Computed values

Task: estimate the r2SCAN+rVV10 result for trigonal La$_2$Ir [P-3m1, #164].
Answer: optical absorption per unit volume of a small spherical particle in water between 400 and 700 nm 21 μm²/μm³ and optical absorption per unit volume of a small spherical particle in water between 700 and 1350 nm 5.9 μm²/μm³

Q: What does r²SCAN give for monoclinic Y$_3$Pt$_4$Si$_2$ [C2/m, #12]?
A: The optical absorption per unit volume of a small spherical particle in water between 400 and 700 nm is 21 μm²/μm³ and the optical absorption per unit volume of a small spherical particle in water between 700 and 1350 nm is 5.4 μm²/μm³.